Calculated properties

solid Ga(C13H20N2O2)Cl (C13H20N2O2 has SMILES CC([O-])=CC(C)=NCCCN=C(C)C=C(C)[O-]), molecular solid, space group: P-1, formula units per primitive cell: 2
functional: r²SCAN+rVV10//rev-vdW-DF2
remark: the same calculation in rev-vdW-DF2 missed its lab check on differences between like compounds
sublimation energy at 0 K without ZPE: 160.1 kJ/mol
sublimation enthalpy at 298 K, estimated as the static lattice energy magnitude minus 2RT: 155.1 kJ/mol